Calculated properties

Within Eliashberg theory (on r²SCAN's linear response, with PBEsol's spin-orbit correction), beta-WB [Cmcm] (spin-orbit: if heavy) is found to have an intrinsic coherence length ξ$_{0}$ (r²SCAN, SOC-corrected where applicable) of 92 nm, a superconducting gap variation across the Fermi surface (r2SCAN, SOC-corrected where applicable) of 47 % and a product λ⟨ω²⟩ of EPC constant and mean square phonon frequency in r2SCAN, with any SOC correction of 901 meV².